Simulation summary

Task: estimate the hybrid DFT (HSE06) result for the (In$_{\mathrm{Ga}}$–Sc$_{\mathrm{Ga}}$) defect complex in wurtzite gallium nitride (remark: shallow levels aren't counted).
Answer: only stable charge state 0 e

Task: estimate the r2SCAN+U result for a random solid solution of Mo$_{0.25}$Rh$_{0.75}$O$_{2}$ (#136).
Answer: average Mo–O nearest-neighbor distance 1.97 Å and average Rh–O nearest-neighbor distance 1.98 Å